DFT results

Calculations on N on O's site with added H near the interface of amorphous SiO2 on β-Ga2O3(-201) (3.1 Å into the β-Ga2O3 from interface 1) with r2SCAN (remark: one site in one model; the passivant doesn't stay bonded at the defect; not checked against measurements) yield a binding energy (positive if bound) relative to interstitial H 5.2 Å into the β-Ga2O3 (Fermi level at the VBM of β-Ga2O3) of -0.21 eV.